Computed values

La3Cu3Al8 (space group Immm, no. 71) | r2SCAN | volume: 19.9 Å³ per atom
Yb2Ge (space group Pnma, no. 62) | r2SCAN | elastic constant (C44): 28.2 GPa | elastic constant (C55): 25.7 GPa | elastic constant (C66): 39.3 GPa